Compound, Symmetry, Functional, Result
CrNO₅Ta₂, "Cm, #8", r2SCAN+U, hole mass (along b) 5.1 m_e; hole mass (at 16° from the normal to the bc plane) 5.2 m_e; hole mass (at 16° from c) 11 m_e
BiBr₆CsNa₂, "R3, #146", r2SCAN+rVV10, hole mass (in the ab plane) 5.7 m_e; hole mass (along c) 3.9 m_e
CuCrSbO6, P42nm, r2SCAN+U, hole mass (in the ab plane) 3.7 m_e; hole mass (along c) 15 m_e
RbKAs2O6, C2/c, r2SCAN, hole mass (at 3° from the normal to the bc plane) 3.7 m_e; hole mass (along b) 28 m_e; hole mass (at 3° from c) 35 m_e
CeIn₃Te₆Y₂, "C2/m, #12", r2SCAN+rVV10, hole mass (normal to the ab plane) 0.15 m_e; hole mass (along a) 0.22 m_e; hole mass (along b) 0.22 m_e
C₂H₃ClCuN, "Pnma, #62", r2SCAN+rVV10, hole mass (along b) 2.3 m_e; hole mass (along a) 18 m_e
F₆MgV, "P1̄, #2", r2SCAN+U, hole mass (at 21° from c) 11 m_e; hole mass (at 20° from [1−10]) 22 m_e; hole mass (at 9° from [11−1]) 38 m_e
Ba₂O₅OsRb, "Immm, #71", r2SCAN, hole mass (along a) 7.8 m_e; hole mass (along b) 8.4 m_e; hole mass (along c) 28 m_e
C10H12ClNO2, P-1, r2SCAN+rVV10, hole mass (at 28° from [01−1]) 3.0 m_e; hole mass (at 27° from [110]) 7.2 m_e; hole mass (at 26° from [1−1−1]) 19 m_e
Rb2PaPuO6, P4/mmm, r2SCAN, hole mass (in the ab plane) 18 m_e
CoO₄Te, "P2₁/c, #14", r2SCAN+U, hole mass (along b) 5.2 m_e; hole mass (at 11° from c) 6.2 m_e; hole mass (at 11° from the normal to the bc plane) 11 m_e
MnS₁₄Si₂Y₆, "P3, #143", r2SCAN, hole mass (in the ab plane) 4.9 m_e; hole mass (along c) 11 m_e
NaLiCoO3, C2/c, r2SCAN+U, hole mass (at 8° from [101]) 1.2 m_e; hole mass (at 7° from [10−1]) 5.4 m_e; hole mass (along b) 7.6 m_e
C₈H₁₄ClGaN₆S₂, "P1̄, #2", r2SCAN+rVV10, hole mass (at 31° from [101]) 2.1 m_e; hole mass (at 13° from [11−1]) 21 m_e
SrNb(BO3)2, P-1, r2SCAN, hole mass (at 19° from [1−11]) 3.5 m_e; hole mass (at 10° from [1−1−1]) 6.8 m_e; hole mass (at 16° from [11−1]) 30 m_e
C₇H₈BBrO₃, "P1̄, #2", r2SCAN+rVV10, hole mass (at 10° from [01−1]) 3.1 m_e; hole mass (at 16° from [1−1−1]) 6.9 m_e